Computed values

* α-quartz silicon dioxide [P3$_{2}$21], Zr atom occupying a Si lattice site complexed with an O self-interstitial, charge +1, spin 1/2, about C1 symmetry, nucleus: Zr with 6 O at 1.89 to 2.52 Å, part of the defect, 2.32 Å from the atom with the most spin: DD-PBE0 on HSE06 geometries (remark: the isotropic part is numerically unsure by about 3 MHz; the isotropic part lacks core polarization) isotropic ⁹¹Zr HFCC 3.91 MHz